First-principles data

Compound & Space group & System & Functional & Remark & Result \\
\hline
orthorhombic AgTa3O8 & Ibam & - & r2SCAN & - & density 9.70 g/cm³; energy above competing phases 10 meV/atom; cohesive energy 6.85 eV/atom \\
tetragonal AlTi33N36 & P4mm & - & r2SCAN & - & energy of formation -1.83 eV per atom \\
tetragonal La2InH2 & I4/mmm & - & r2SCAN+rVV10 & - & bulk modulus 55 GPa \\
monoclinic Sr2RuTaO6 & P21/c & - & r2SCAN & - & density 7.29 g/cm³; energy above competing phases 13 meV/atom; cohesive energy 6.24 eV/atom \\
monoclinic Nb9Ni11Sn11 & C2 & - & r2SCAN & - & shear modulus 71 GPa; Young's modulus 183 GPa \\
rhombohedral Hf2Zr5B4N4 & R-3m & - & r2SCAN & - & volume 12.1 Å³ per atom \\
tetragonal Ba5Nb16O23F2 & I4/mmm & - & r2SCAN & - & bulk modulus 172 GPa \\
tetragonal YHfSb & I4/mmm & - & r2SCAN & - & shear modulus 49 GPa; Young's modulus 123 GPa \\
trigonal Sc6Ta3C8 & P-31m & - & r2SCAN & - & volume 12.8 Å³ per atom \\
orthorhombic Na3GaAs2 & Ibam & - & the study of doping limits (r2SCAN, against HSE06's band edges) & - & n-type doping limit below the conduction-band bottom -0.01 eV \\
orthorhombic TiTaFeCoAs2 (122) & Pmn21 & spin-unpolarized & PBEsol & may be polar & surface energy 2.40 J/m² \\
Zr4GaSi7 & Imm2 & - & r2SCAN & - & density 5.17 g/cm³; energy above competing phases -1 meV/atom; cohesive energy 5.52 eV/atom; states at Fermi level 0.21 per eV per atom \\
monoclinic Ba2Ca3Si2N6 & C2/m & - & r2SCAN & - & volume 16.7 Å³ per atom \\
monoclinic Mg4CdIn4Ga2O8(PO4)4 & C2/m & - & r2SCAN+rVV10 & - & volume 11.1 Å³ per atom \\
tetragonal RbNaTa2O6 & P4/mmm & - & r2SCAN & - & net moment 0.00 μB per atom \\
cubic LiSr4B3N6 & Im-3m & - & r2SCAN & - & energy of formation -1.28 eV per atom \\